When the band of the Hf-O stretch of OH bonded to Hf (mixed with the motion of the slab's own bonds; Hf-O stretch of O bonded to Hf and Si; 2 modes per cell) at the reacting site after the step O-HfI3* + H2O → O-HfI2(OH)* + HI (earlier: HfI4 binds at O-H and loses I as HI) on α-cristobalite SiO<sub>2</sub>(101) with a single-silanol density of 4.9 nm⁻² (supercell cross-section 1.6 nm²) is calculated with rev-vdW-DF2 (remark: the product may have lower forms), the mean length of the stretching bonds is 1.985 Å.